LDA on r²SCAN+rVV10 geometries run on freestanding (001)-oriented nonpolar Pbcn ZrO2 thin film with a thickness of 6 cation layers, indexed on a 5.0 × 5.6 × 5.2 Å cell, with 2 H2O taken up on each face per 28 Å² cell (remark: not checked against measurements; the Pbcn crystal isn't quite a minimum; it may have no barrier to the lower form; sensitive to the arrangement of H; only metastable) finished: unsigned vacuum potential jump ΔV_vac between opposite faces = 0.00 eV
r²SCAN + Boltzmann transport run on V3B4 (Immm) (remark: this method missed its lab check) finished: phonon-limited electrical resistivity along a at 295 K = 8.55 μΩ cm, ρph along the b axis at 295 K = 11.2 μΩ cm, phonon-limited electrical resistivity along c at 295 K = 10.6 μΩ cm, ρph,avg at 295 K (average over directions) = 9.96 μΩ cm
DFT (PBEsol) run on vacancy-compensated La-doped Pca2₁ Hf0.75Zr0.25O2, La on 6.25% of cation sites and vacancies on 1.56% of O sites, stress-free, one quasi-random Hf23Zr7La2O63 cell, single domain, axis 1 the long one and 3 along the polarization as counted from fluorite (remark: not checked against measurements) finished: e33 = -1.41 C/m², e31 = -1.50 C/m², e32 = -1.52 C/m², e15 = -0.27 C/m², e24 = 0.65 C/m²
r²SCAN+rVV10 run on zinc blende GaN doped with 8.33% Yb on the cation sites, stress-free, one quasi-random Ga44Yb4N48 cell finished: unit-cell volume per cation site = 23.44 Å3